Simulation summary

GeSbSe (Pnna), carriers: electrons
functional: hybrid DFT (HSE06)
HSE06 electron effective mass along the lightest direction: 0.32 m_0
maximum eigenvalue of the electron effective mass tensor at the HSE06 level: 0.38 m_0
assured DOS mass m_d* for electrons from HSE06: 0.81 m_0
HSE06 conduction-band complexity factor: 3.4
assured n-type complexity factor calculated with the HSE06 hybrid functional: 3.4
minimum same-k energy spacing from the lowest conduction band to the next near the conduction band minimum in HSE06: 0.06 eV

PtSe2 (R-3m)
functional: HSE06, on the structure from r2SCAN+D4, of the electrons alone, at long wavelengths
birefringence Δn calculated with HSE06: 1.285
n_HSE06: 3.610

In5Ge5Si5AsP4 (Pmn21)
functional: a fit to the RPA's screening (on r2SCAN's bands)
range-separation parameter: 1.19 Å⁻¹

AlBe3CuO5 (R3m, rhombohedral), temperature: 300, grain: 20
functional: r2SCAN+U
largest principal value of the r2SCAN+U BTE lattice thermal conductivity tensor at 300 K: 110.54 W m⁻¹ K⁻¹
orientation-averaged κ_ph at 300 K with all elements monoisotopic (Boltzmann transport, r2SCAN with a Hubbard U correction): 87.15 W m⁻¹ K⁻¹
4-phonon to total scattering rate ratio τ_4ph⁻¹/τ_tot⁻¹ for heat-carrying modes (phonon BTE, r2SCAN+U, 300 K): 6.7 %
phonon mean free path at 50% cumulative lattice thermal conductivity at 300 K (BTE, r2SCAN+U): 51.7 nm
r2SCAN+U phonon thermal conductivity in the a direction at 300 K from Boltzmann transport theory: 110.54 W m⁻¹ K⁻¹
b-axis κ_L at 300 K from the phonon BTE with r2SCAN+U: 110.54 W m⁻¹ K⁻¹